DFT results

Calculations on the gas-phase dissociative ionization e⁻ + YMe2(OH) → YMe2⁺ + OH + 2 e⁻ with r2SCAN-D4//ωB97X-D3(BJ) (remark: not checked against measurements) yield a thermochemical threshold energy at 0 K of 10.94 eV.

With DFT (PBEsol), we obtain for the band of the Si-H stretch of SiH bonded to three O (8 modes per cell) on α-cristobalite SiO2(101) with 4.9 Si-H per nm² (1.6 nm² per periodic cell) (remark: such values missed their lab check in r2SCAN+rVV10) a harmonic wavenumber (intensity-weighted mean) of 2230 cm-1.